Calculated properties

indium gallium zinc oxide InGaZnO4 (P2/m, no. 10), silicon–vacancy defect pair (Si_Ga–V_In), Ga and Zn ordered in rows, charge -1, spin 1/2, on the In site with 6 O at a mean 2.19 Å, about C1 symmetry, nucleus: In with 6 O at 2.09 to 2.25 Å, 2.24 Å from the atom with the most spin by DFT-HSE06 (remark: the isotropic part lacks core polarization) => Fermi contact hyperfine parameter a of ¹¹⁵In -70.9 MHz, ¹¹⁵In anisotropic HF coupling A_aniso (A∥ = A_iso + 2A_aniso) -2.12 MHz
(101) surface of α-cristobalite SiO2 with a single-silanol density of 4.9 nm⁻², surface O atom (bonded to 2 Si, and to Mg of the adsorbate; 1.7 Å below the adsorbate-free surface's top heavy atom) beside the adsorbed product of the step O-Mg(C5H5)* + H2O → O-Mg(OH)* + CpH (earlier: MgCp2 binds at O-H and loses Cp as CpH), areal coverage of 0.61 per square nanometer by r²SCAN+rVV10 (remark: the product may have lower forms) => smallest bond length d(O–Si) 1.63 Å, length of the longest oxygen–silicon bond 1.67 Å, oxygen–magnesium bond distance to the adsorbate 2.30 Å